Simulation summary

triclinic Cd4Zn2Se2Te3S [P1, no. 1]; TM; calculated band gap 0.93 eV
tetragonal SrGaAlTe4 [P4/nbm, no. 125]; r2SCAN+D3(BJ)-ATM; electron effective mass 0.26 mₑ
monoclinic Ti2Pd3 [C2/m, no. 12]; DFT (LDA) (remark: doubtful: it includes the strain energy of another functional's geometry); enthalpy of formation -0.59 eV atom⁻¹
orthorhombic Ti4Zr4BiSb3 [Amm2, no. 38]; DFT-PBEsol; enthalpy of formation -0.44 eV atom⁻¹